* AuGa3Nb2 (space group P63/mmc): r2SCAN meta-GGA Au NQCC (absolute value) 84.3 MHz, highest pure quadrupole resonance frequency of gold 42.2 MHz
* Co2Pt (space group Immm): r2SCAN meta-GGA η of the EFG at Co 0.08, EFG V_zz (Pt) -10.5 ×10²¹ V/m², η of the EFG at Pt 0.89
* Au2Ca7Pt2 (space group Imm2): r2SCAN meta-GGA EFG V_zz (Pt) -8.84 ×10²¹ V/m², η of the EFG at Pt 0.98
* AuCaY2 (space group Cmcm): r2SCAN meta-GGA EFG V_zz (Au) 28.0 ×10²¹ V/m², η of the EFG at Au 0.77, Au NQCC (absolute value) 370 MHz, highest pure quadrupole resonance frequency of gold 203 MHz
* La2O2(O2) (space group C2/m), holes: HSE06 + spin-orbit coupling S (300 K, doping 1e+18 cm⁻³) 743 μV K⁻¹, S (300 K, doping 1e+19 cm⁻³) 545 μV K⁻¹, S (300 K, doping 1e+20 cm⁻³) 349 μV K⁻¹, S (300 K, doping 1e+21 cm⁻³) 170 μV K⁻¹
* Fe4RhV (space group Cmmm): r2SCAN + spin-orbit coupling magnetocrystalline anisotropy coefficient 0.096 MJ/m³, magnetic anisotropy energy (MAE) 0.0090 meV per magnetic atom, μ₀H_a 0.16 T, dimensionless magnetic hardness (κ) 0.24, upper limit of the energy product 170 kJ/m³
* beta-gallium(II) sulfide: r2SCAN + spin-orbit coupling intrinsic carrier conc. (T = 900 K) 1e+15 cm^-3
* TaN on c-BN(110): r2SCAN meta-GGA energy per unit interface area 3.23 J m⁻²
* calcium metaplumbate (space group Pnma): r2SCAN + spin-orbit coupling (remark: The undoped crystal's own electrons and holes change the coefficient by 10 μV/K or more up to 10¹⁸ per cm³ at 900 K, and the second set's often at heavier doping and lower temperature too. Those values hang on the gap, and on giving electrons and holes the same relaxation time. r2SCAN usually makes a gap too narrow. HSE06 gives these bands a gap of 1.70 eV) S_undoped(600 K) with DOS scattering -1010 μV K⁻¹
* AlIrNiZr (space group F-43m), 193Ir Mössbauer spectroscopy: r2SCAN meta-GGA iridium quadrupole splitting Δ 0.16 mm/s, EFG V_zz (Ir) 1.02 ×10²¹ V/m², η of the EFG at Ir 0.00
* Ba6Sn2N (space group P21/c): r2SCAN meta-GGA average volume per atom 39 Å3/atom
* VN on ZnSe(110): r2SCAN meta-GGA energy per unit interface area 1.19 J m⁻²
* C3FeN3Sr3 (space group P-3): HSE06 hybrid DFT theoretical band gap 0.9 eV
* Co2MoPt (space group I-4m2): r2SCAN + spin-orbit coupling magnetocrystalline anisotropy coefficient 0.081 MJ/m³, magnetic anisotropy energy (MAE) 0.013 meV per magnetic atom
* MoO5S (space group P-1), for T = 300 K: r2SCAN+U median relaxation time of heat-carrying phonons along the highest-κ direction 14 ps
* Mg2ScNpN4 (space group P2/m): r2SCAN meta-GGA theoretical band-gap energy (incl. SOC) 0.38 eV
* Cu2GeSTe3Zn (space group Cm): r2SCAN+rVV10 rms displacement u_rms of S along [100] at T = 298 K 0.098 Å, √⟨u_b²⟩ of S at 298 K 0.102 Å, r.m.s. amplitude of thermal vibration of S along the c-axis at T = 298 K 0.097 Å
* GaIr2Zr2 (space group Immm): r2SCAN meta-GGA Ir NQCC (absolute value) 494 MHz, highest pure quadrupole resonance frequency of iridium 270 MHz
* Lu2O7Zr2 (space group C2/m), free holes: HSE06 + spin-orbit coupling max. power factor/τ (T = 300 K) 16 ×10¹⁰ W/(m K² s), max. power factor/τ (T = 600 K) 24 ×10¹⁰ W/(m K² s), max. power factor/τ (T = 900 K) 27 ×10¹⁰ W/(m K² s)
* Cu2Ga2S3Se (space group C2): GW (G₀W₀@r2SCAN) theoretical band gap 1.9 eV [observed: CuGaS1.5Se0.5 (alloy, I-42d): optical gap 2.14 eV (temperature not clearly stated, probably 77 K, absorption)]
* AuCu3Zn3 (space group P-1): r2SCAN meta-GGA EFG V_zz (Au) 3.06 ×10²¹ V/m², η of the EFG at Au 0.85, Au NQCC (absolute value) 40.5 MHz, highest pure quadrupole resonance frequency of gold 22.6 MHz
* Ir2Ni (space group Immm), 193Ir Mössbauer spectroscopy: r2SCAN meta-GGA iridium quadrupole splitting Δ -0.92 mm/s, EFG V_zz (Ir) -5.99 ×10²¹ V/m², η of the EFG at Ir 0.03
* Ga2IrTi3 (space group C2/c), 193Ir Mössbauer spectroscopy: r2SCAN meta-GGA iridium quadrupole splitting Δ -0.78 mm/s, EFG V_zz (Ir) -4.96 ×10²¹ V/m², η of the EFG at Ir 0.34
* CoMn2O4Si (space group Cm): r2SCAN+U √⟨u²⟩ per Cartesian component for Co at 0 K 0.048 Å, √⟨u²⟩ per Cartesian component for Mn at 0 K 0.047 Å, √⟨u²⟩ per Cartesian component for Si at 0 K 0.043 Å, √⟨u²⟩ per Cartesian component for O at 0 K 0.059 Å
* IrLa2Mn3Si4 (space group P-4m2), 193Ir Mössbauer spectroscopy: r2SCAN meta-GGA iridium quadrupole splitting Δ -0.61 mm/s, EFG V_zz (Ir) -3.97 ×10²¹ V/m², η of the EFG at Ir 0.00
* AlMn2V (space group P4/mmm): r2SCAN + spin-orbit coupling magnetocrystalline anisotropy coefficient -0.031 MJ/m³, magnetic anisotropy energy (MAE) -0.0036 meV per magnetic atom
* Mg6SnO8 (space group Fm-3m), interstitial O, in the growth that favours it most: r2SCAN with HSE06 band edges (remark: further charges may be stable; The perfect crystal gains by a distortion that a defect or a carrier set off in another calculation, so it is probably unstable at 0 K, and these numbers are for the undistorted form) formation energy (charge +2, Fermi level at VBM) 1.32 eV
* Cu2IrNi (space group P4mm): r2SCAN meta-GGA Ir NQCC (absolute value) 45.3 MHz, highest pure quadrupole resonance frequency of iridium 22.6 MHz
* stannite CdCu2SnTe4, fluorine replacing tellurium: HSE06 hybrid DFT (+1/-1) defect level above the top of the valence band 0.45 eV, (+1/-1) defect level below the bottom of the conduction band 0.26 eV
* Hf3GeO8 (space group I-42m), Al on Hf's site, site 4d at 0 0.5 0.25, in the growth that favours it most: r2SCAN with HSE06 band edges formation energy (E_F = E_g/2) -0.22 eV
* Cl6HgTlU (space group P-31c): r2SCAN+rVV10 EFG V_zz (Hg) 2.48 ×10²¹ V/m², η of the EFG at Hg 0.01, Hg NQCC (absolute value) 23.2 MHz, highest pure quadrupole resonance frequency of mercury 11.6 MHz
* silver orthovanadate (space group C2/c), structure relaxed at the r²SCAN level: G0W0 and the Bethe-Salpeter equation, for the lowest exciton, which may be dark or indirect (remark: estimated for the indirect exciton, with the direct one at 2.26 eV) theoretical optical (excitonic) gap 1.86 eV